Formula; Symmetry; Theory; Shear modulus (Hill average) [GPa]; Young's modulus (Hill average) [GPa]; Elastic constant C11 [GPa]; Elastic constant C12 [GPa]; Elastic constant C13 [GPa]; Elastic constant C33 [GPa]
hexagonal V3Ga3As8; P-6; SevenNet-0 (machine-learned potential); 9.65; 24.78; 35.20; 17.53; 11.57; 25.12